{"formula": "NbPt2S5Se", "sg": "P3m1", "xc": "r2SCAN+D3(BJ)", "density of electronic states g(E) within roughly 0.2 eV on either side of the Fermi level [states/eV per atom]": 0.261}
{"formula": "Al2AsInSb2", "sg": "P3m1", "xc": "BEEF-vdW", "Hill shear modulus [GPa]": 25.52, "Hill-averaged Young's modulus [GPa]": 64.69, "elastic stiffness coefficient c11 [GPa]": 82.77, "elastic stiffness coefficient c12 [GPa]": 29.86, "elastic stiffness coefficient c13 [GPa]": 24.52, "elastic stiffness coefficient c33 [GPa]": 94.25}
{"formula": "CHf3N3Nb", "sg": "Pmmm", "case": "lattice parameters set to Hf3ZrCN3 values", "xc": "GGA-PBEsol", "density of electronic states g(E) within roughly 0.2 eV on either side of the Fermi level [states/eV per atom]": 0.314}
{"formula": "Hg2P4SiSn", "sg": "I-4", "xc": "GGA-PBEsol", "Debye characteristic temperature from elastic data [K]": 282.8}